DFT results

Calculations on adsorbed N* on the (111) facet of copper in No. 225 (unreconstructed (332) vicinal face with 11.7 Å terraces, close-packed B ledges (triangular microfacets) decorated with one nitrogen atom per 7.6 Å, each attached to 1 Cu at the ledge's foot, 2 at its edge and 2 in the terrace) with RPBE on rescaled PBEsol geometries (remark: not checked against measurements) yield a relative energy ΔE with respect to the most favorable terrace site of -0.09 eV.
With r²SCAN, we obtain for a Ga atom (neighbours O at 1.83, 1.86, 1.89 and 1.91 Å; nearest metal Ga at 2.84 Å) in InGaZnO4 quenched into the amorphous state at 270 K ps⁻¹ (non-defective cell, melt-quench realization 7) (remark: not checked against measurements; a learned potential made the glass) an initial-state contribution to the Ga 1s binding energy shift from the average over Ga atoms in the defect-free film of 0.63 eV.